PtAu2O5 [P21/m] by r2SCAN+rVV10 -> heat of formation -0.28 eV per atom
distorted infinite-layer CaFeO$_{2}$ by r2SCAN+U -> heat of formation -2.35 eV per atom
As$_{4}$Ca$_{2}$Fe$_{3}$Rh [P4$_{2}$/mcm] by r²SCAN -> heat of formation -0.61 eV per atom
Cu5FeO4 [P-1] by HSE -> heat of formation -0.77 eV per atom
CuHfKS$_{3}$ [Cmcm] by r²SCAN -> heat of formation -1.48 eV per atom
BeLiP [P4/nmm] by r²SCAN -> heat of formation -0.67 eV per atom
CaCdO$_{3}$TeV [P2$_{1}$/m] by r²SCAN -> heat of formation -2.17 eV per atom
zinc telluride [R-3] by r2SCAN+rVV10 -> heat of formation -0.25 eV per atom [measured: ZnTe (F-43m): formation enthalpy = -28.1 kcal/mol (298 K)]
RuSi$_{6}$V$_{2}$ [C2] by r²SCAN -> heat of formation -0.45 eV per atom
orthorhombic CoMoTeO6 [P21212] by r2SCAN+U+rVV10 -> heat of formation -1.55 eV per atom
HfSiY$_{2}$ [Pnma] by r²SCAN -> heat of formation -0.34 eV per atom
Y6O8(O2) [C2/m] by r²SCAN -> heat of formation -3.60 eV per atom
α-SnO [P4/nmm], no spin by r²SCAN -> heat of formation -1.36 eV per atom [measured: SnO (P4/nmm): formation enthalpy = -67.7 kcal/mol (291 K)]
O$_{6}$Ti$_{2}$W [P-1] by r2SCAN+U -> heat of formation -2.81 eV per atom
BiCo$_{3}$ [Cmcm] by r2SCAN+rVV10 -> heat of formation 0.39 eV per atom
GaS$_{3}$Sr [Pbca] by r2SCAN+rVV10 -> heat of formation -1.45 eV per atom
BeHfNiS$_{4}$ [I4/mcm] by r2SCAN+rVV10 -> heat of formation -0.99 eV per atom
Ba$_{2}$O$_{8}$Tc$_{3}$ [Cmmm] by HSE -> heat of formation -2.04 eV per atom
BeMoN$_{4}$WZn [Pm] by r²SCAN -> heat of formation -0.66 eV per atom
FeO$_{3}$V [R-3] by HSE -> heat of formation -2.27 eV per atom
Cu$_{2}$Se$_{3}$ [P-3m1], treated as non-magnetic by r2SCAN+rVV10 -> heat of formation -0.14 eV per atom
As$_{4}$CoNi$_{3}$Sc [P3m1] by r2SCAN+rVV10 -> heat of formation -0.44 eV per atom
copper(II) orthophosphate [P2$_{1}$/c] by HSE -> heat of formation -1.64 eV per atom [measured: Cu3(PO4)2 (P-1): formation enthalpy = -2231.4 kJ/mol (298 K)]
GaTaO2 [Cmmm], no spin by r²SCAN -> heat of formation -2.05 eV per atom
CuLiO$_{2}$Sr [C2/c], treated as non-magnetic by r²SCAN -> heat of formation -1.90 eV per atom
GeMn$_{2}$Rh$_{4}$Sn [P4/mmm] by r²SCAN -> heat of formation -0.58 eV per atom
silicon diiodide [R-3] by r²SCAN -> heat of formation -0.35 eV per atom
Ba$_{2}$CrN$_{4}$Sc [C2/m] by r²SCAN -> heat of formation -1.17 eV per atom
BaGeO$_{6}$S [P-1] by r²SCAN -> heat of formation -2.18 eV per atom
AsMn$_{3}$Po$_{2}$ [P6$_{3}$/mmc] by r²SCAN -> heat of formation -0.25 eV per atom
BiO2 [C2/c] by r²SCAN -> heat of formation -1.09 eV per atom
TcCCl7 [P-1] by r2SCAN+rVV10 -> heat of formation -0.71 eV per atom